Calculations on the (001) surface of Pt3Sn2 [Pnma, orthorhombic] (8.8 Å thick) with r2SCAN (remark: doubtful) yield an electronic density of states near the Fermi level (within about 0.2 eV) of 0.559 states/eV per atom.